Calculated properties

* RbKEu2Bi2 [P4mm, no. 99]: r2SCAN+rVV10 shifted to the HSE06 gap refractive index at long wavelengths 2.60, electronic permittivity 6.77, refractive index at 589 nm 2.62, birefringence at long wavelengths 0.192, birefringence at 589 nm 0.015, onset of direct absorption at 1 per μm 1.29 eV
* AgTiWO6 [C2/c, no. 15]: r2SCAN shifted to the HSE06 gap refractive index at long wavelengths 2.75, electronic permittivity 7.57, refractive index at 589 nm 4.00, birefringence at long wavelengths 0.440, birefringence at 589 nm 2.703, onset of direct absorption at 1 per μm 1.82 eV
* Ag2IF·H2O [P21, no. 4]: r2SCAN+rVV10 shifted to the HSE06 gap refractive index at long wavelengths 2.11, electronic permittivity 4.46, refractive index at 589 nm 2.25, birefringence at long wavelengths 0.252, birefringence at 589 nm 0.378, onset of direct absorption at 1 per μm 2.32 eV
* Ca(AsF6)2 [P-4m2, no. 115]: r2SCAN+rVV10 shifted to the HSE06 gap refractive index at long wavelengths 1.41, electronic permittivity 1.98, refractive index at 589 nm 1.41, birefringence at long wavelengths 0.003, birefringence at 589 nm 0.004, Abbe number 100
* K3Na3N2O8 [Pbcn, no. 60]: r2SCAN shifted to the HSE06 gap refractive index at long wavelengths 1.58, electronic permittivity 2.50, refractive index at 589 nm 1.59, birefringence at long wavelengths 0.001, birefringence at 589 nm 0.001, Abbe number 68
* NaNiPaSe3 [Cmcm, no. 63]: r2SCAN shifted to the HSE06 gap refractive index at long wavelengths 3.05, electronic permittivity 9.29, refractive index at 589 nm 3.63, birefringence at long wavelengths 0.736, birefringence at 589 nm 1.396, onset of direct absorption at 1 per μm 1.43 eV
* C3H4KN9O3 [P-1]: r2SCAN+rVV10 shifted to the HSE06 gap refractive index at long wavelengths 1.70, electronic permittivity 2.90, refractive index at 589 nm 1.74, birefringence at long wavelengths 0.185, birefringence at 589 nm 0.197, Abbe number 28
* Rb2OsBr6 [I4/mmm]: r2SCAN+rVV10 shifted to the HSE06 gap refractive index at long wavelengths 2.07, electronic permittivity 4.29, refractive index at 589 nm 2.29, birefringence at long wavelengths 0.115, birefringence at 589 nm 0.250, onset of direct absorption at 1 per μm 2.58 eV
* AgIn2SbTe2 [Cmc21, no. 36]: r2SCAN+rVV10 shifted to the HSE06 gap refractive index at long wavelengths 3.54, electronic permittivity 12.5, refractive index at 589 nm 3.51, birefringence at long wavelengths 0.391, birefringence at 589 nm 0.708, onset of direct absorption at 1 per μm 0.58 eV
* CsK2LaV2O8 [P21/m, no. 11]: r2SCAN shifted to the HSE06 gap refractive index at long wavelengths 1.86, electronic permittivity 3.47, refractive index at 589 nm 1.90, birefringence at long wavelengths 0.023, birefringence at 589 nm 0.024, Abbe number 32
* Sr7Mn4O12 [P21/c]: r2SCAN+U shifted to the HSE06 gap refractive index at long wavelengths 2.06, electronic permittivity 4.23, refractive index at 589 nm 2.15, birefringence at long wavelengths 0.071, birefringence at 589 nm 0.094, Abbe number 13
* AgPdCl6 [C2/c, no. 15]: r2SCAN+rVV10 shifted to the HSE06 gap refractive index at long wavelengths 2.66, electronic permittivity 7.06, refractive index at 589 nm 2.76, birefringence at long wavelengths 0.487, birefringence at 589 nm 0.569, onset of direct absorption at 1 per μm 1.30 eV
* KNaFe2Cl8 [C2/m, no. 12]: r2SCAN+U+rVV10 shifted to the HSE06 gap refractive index at long wavelengths 1.71, electronic permittivity 2.93, refractive index at 589 nm 1.77, birefringence at long wavelengths 0.044, birefringence at 589 nm 0.053, Abbe number 16
* ZnO [P63mc, no. 186]: r2SCAN shifted to the HSE06 gap refractive index at long wavelengths 1.96, electronic permittivity 3.83, refractive index at 589 nm 2.08, birefringence at long wavelengths 0.003, birefringence at 589 nm 0.000, onset of direct absorption at 1 per μm 2.45 eV [experiment: ZnO (hexagonal): refractive index = 2.01 (powder, pigment); ZnO (wurtzite, P63mc): electronic permittivity = 3.7 (298 K); ZnO (zincite, P63mc): size of the birefringence = 0.016 (at 589 nm, natural crystal, 99.63% ZnO)]
* FePO4 [P-1]: r2SCAN+U shifted to the HSE06 gap refractive index at long wavelengths 1.75, electronic permittivity 3.07, refractive index at 589 nm 1.80, birefringence at long wavelengths 0.033, birefringence at 589 nm 0.038, Abbe number 21 [experiment: FePO4 (heterosite, Pnma): refractive index = 1.86 (at 589 nm, least principal value, natural mineral, may contain Mn)]
* Na(H3PO4)(HSO4) [P21, no. 4]: r2SCAN+rVV10 shifted to the HSE06 gap refractive index at long wavelengths 1.53, electronic permittivity 2.33, refractive index at 589 nm 1.54, birefringence at long wavelengths 0.048, birefringence at 589 nm 0.049, Abbe number 91
* NaLi2NpI6 [R3, no. 146]: r2SCAN+rVV10 shifted to the HSE06 gap refractive index at long wavelengths 1.92, electronic permittivity 3.70, refractive index at 589 nm 1.97, birefringence at long wavelengths 0.015, birefringence at 589 nm 0.021, Abbe number 27
* CsCeTe2 [R-3m, no. 166]: r2SCAN+rVV10 shifted to the HSE06 gap refractive index at long wavelengths 2.26, electronic permittivity 5.12, refractive index at 589 nm 2.40, birefringence at long wavelengths 0.097, birefringence at 589 nm 0.138, onset of direct absorption at 1 per μm 3.43 eV
* LiPa2TaO8 [Cmmm]: r2SCAN shifted to the HSE06 gap refractive index at long wavelengths 2.08, electronic permittivity 4.33, refractive index at 589 nm 2.13, birefringence at long wavelengths 0.182, birefringence at 589 nm 0.195, Abbe number 29
* SmYNBr3 [C2/m, no. 12]: r2SCAN+rVV10 shifted to the HSE06 gap refractive index at long wavelengths 2.07, electronic permittivity 4.30, refractive index at 589 nm 2.14, birefringence at long wavelengths 0.060, birefringence at 589 nm 0.071, Abbe number 22
* K2YPuSe4 [P2/m]: r2SCAN+rVV10 shifted to the HSE06 gap refractive index at long wavelengths 2.25, electronic permittivity 5.08, refractive index at 589 nm 2.44, birefringence at long wavelengths 0.189, birefringence at 589 nm 0.320, onset of direct absorption at 1 per μm 2.21 eV
* BiNiO3 [P-1, no. 2]: r2SCAN+U shifted to the HSE06 gap refractive index at long wavelengths 2.64, electronic permittivity 6.98, refractive index at 589 nm 3.22, birefringence at long wavelengths 0.190, birefringence at 589 nm 0.461, onset of direct absorption at 1 per μm 1.83 eV
* TiO(SO4) [C2/c]: r2SCAN shifted to the HSE06 gap refractive index at long wavelengths 1.93, electronic permittivity 3.72, refractive index at 589 nm 1.99, birefringence at long wavelengths 0.193, birefringence at 589 nm 0.225, Abbe number 21
* K3LaCl6 [P21/c, no. 14]: r2SCAN+rVV10 shifted to the HSE06 gap refractive index at long wavelengths 1.59, electronic permittivity 2.54, refractive index at 589 nm 1.61, birefringence at long wavelengths 0.007, birefringence at 589 nm 0.007, Abbe number 50